Calculated properties

HSE gives Sr on Hf's site next to a vacancy of O in HfZrO4 (Pc) (polar orthorhombic phase, Hf and Zr in alternate (001) planes, charge +1, spin 1/2, on the O site with 2 Hf and 1 Zr at a mean 2.11 Å, about C1 symmetry, nucleus: O with 2 Hf at 2.11 to 2.18 Å, 1 O at 2.20 Å and 1 Zr at 2.21 Å, 2.2 Å from the atom with the most spin) (remark: this charge is never the stable one) a ¹⁷O Fermi contact term of -63.3 MHz, a ¹⁷O dipolar hyperfine coupling T (A∥ = a_iso + 2T) of -77.3 MHz, an e²qQ/h for ¹⁷O of -7.39 MHz, an EFG asymmetry (V_xx − V_yy)/V_zz of 0.09, a Voronoi spin population of the atom of 0.482 electrons and an atomic s spin population ρ_s (PAW sphere) of 0.011 electrons.

rev-vdW-DF2//r2SCAN+rVV10 predicts that the etch step *Al + *OH + HBr(g) → *Al-Br + H2O(g) (HBr turning OH into H2O) on hydroxylated α-Al2O3(0001), with 5.1 terminal OH and 5.1 bridging OH per nm² (1.37 nm² cell) (remark: not checked against measurements; a barrierless path may exist; a better way to the gas may need less; a higher saddle may lie on the way; other bonds change too; the saddle covers only a later part of the step) has an effective activation energy E_a,eff (largest rise from any state to any subsequent state, desorption included) of 0.93 eV.

PBEsol on r2SCAN geometries gives an extra Be atom in fluorosilicate glass (SiOF) with 7% F (Fermi level at mid-gap) (remark: not checked against measurements; the glass is a bond-switching model; no lower charge was tried) a thermodynamically stable charge state of 0.00 e.

HSE gives a Si vacancy near the interface of SiO2 on Si(001) (model 3) (0.5 Å into the Si from interface 1, at a site bonded to 4 Si) (remark: one site in one model; one charge is only metastable; includes a wider rearrangement of the stack; its rebonding leaves an atom further out short of a bond; this method missed its lab check) a 0/-2 CTL with respect to the VBM of Si of 1.83 eV, a separation of the Si conduction-band bottom from the 0/-2 charge-state transition level, E_CBM − ε of -0.70 eV, a trap energy E_T − E_V for the 0/-2 transition, with respect to the a-SiO₂ valence band of 5.25 eV, a conduction band minimum of amorphous SiO₂ minus the (0/-2) charge transition level of 2.22 eV, a -1/-2 CTL with respect to the VBM of Si of 1.75 eV and a separation of the Si conduction-band bottom from the -1/-2 charge-state transition level, E_CBM − ε of -0.62 eV.

rev-vdW-DF2 predicts that the band of the Si-O stretch of OH bonded to Si (one mode per cell) at the reacting site before the step O-H* + SiMe3(NMe2) → O-SiMe3* + HNMe2 on hydroxylated α-quartz SiO₂(10-10) with 7.6 vicinal Si–OH per nm² (1.3 nm² cell) (remark: not checked against measurements; less sure, as it couples to atoms that were held) has an infrared band strength per cell for out-of-plane polarisation of 40 km/mol.

rev-vdW-DF2//r2SCAN+rVV10 predicts that a neutral Sn atom on Si's site in Br-covered Si(001)-2×1 (2.36 nm² cell) (remark: r2SCAN+rVV10 missed its lab check) has a segregation energy from the ninth to the top atomic layer, negative if favourable of -0.28 eV, a ΔE_seg (L9 → L2), <0 favourable of -0.11 eV, an energy change on moving the atom from the ninth to the third layer, between dimer rows of -0.20 eV, an E(layer 3, under a dimer row) − E(layer 9) of 0.04 eV, an energy of the atom in the fourth layer between the dimer rows relative to the ninth layer of -0.18 eV and a segregation energy from the ninth to the fourth atomic layer (under a dimer row), negative if favourable of 0.13 eV.

a mean-field microkinetic model on rev-vdW-DF2 (worse than guessing on published processes) gives thermal ALD of TiSi on Si-terminated TiSi(210) (axes b < c < a) from Ti(C6H6)2, then SiH4 (doses: 10 Pa for 2 s then 100 Pa for 10 s, with 5 s purges) (remark: this model missed its lab check; the model has no sink for the precursor's carbon, so any that stays limits growth; no growth of TiSi, with solid SiC favoured; that may be false, as this functional puts deposition too far uphill) a net Si gain per ALD cycle at a substrate temperature of 100 °C of 0.00 atoms/nm², a net Ti gain per ALD cycle at a substrate temperature of 100 °C of 0.00 atoms/nm², a net Si gain per ALD cycle at a substrate temperature of 200 °C of 0.00 atoms/nm², a net Ti gain per ALD cycle at a substrate temperature of 200 °C of 0.00 atoms/nm², a net Si gain per ALD cycle at a substrate temperature of 300 °C of 0.00 atoms/nm² and a net Ti gain per ALD cycle at a substrate temperature of 300 °C of 0.00 atoms/nm².

RPBE predicts that a single Re adatom on Au(100) (remark: the same calculation in r2SCAN+rVV10 missed its lab check on barriers; the adatom is metastable, as it's lower once it enters or rearranges the surface; it may sink or react before it hops) has a hopping barrier along the easiest diffusion direction of 1.090 eV and an energy barrier for the exchange mechanism with a surface atom of 0.008 eV.